Within ωB97M-V//ωB97X-D3(BJ), gaseous Hf(MeCp)Me(OMe) (name: methoxo(methyl)(methylcyclopentadienyl)hafnium) (remark: more diffuse functions might bind the anion more) is found to have a Hf 5d share of the extra electron's orbital in the relaxed anion of 54 %, a Hf 6s share of the extra electron's orbital in the relaxed anion of 25 %, a C 2p share of the extra electron's orbital in the relaxed anion of 12 %, a share of the extra electron's orbital in the relaxed anion that lies outside the free atoms' occupied shells of 7 % and a root-mean-square radius of the extra electron's orbital in the relaxed anion of 2.4 Å.
gaseous HfCl3(NCO) (name: trichloro(isocyanato)hafnium) was studied in ωB97M-V//ωB97X-D3(BJ), where its Hf 5d share of the extra electron's orbital in the relaxed anion equals 61 %, its Hf 6s share of the extra electron's orbital in the relaxed anion equals 20 %, its Cl 3p share of the extra electron's orbital in the relaxed anion equals 7 %, its share of the extra electron's orbital in the relaxed anion that lies outside the free atoms' occupied shells equals 8 % and its root-mean-square radius of the extra electron's orbital in the relaxed anion equals 1.8 Å.